Computed values

We ran DFT (r2SCAN) on In2GaO5H in Pmn21 and found that its mean atomic volume is 11 A^3/atom.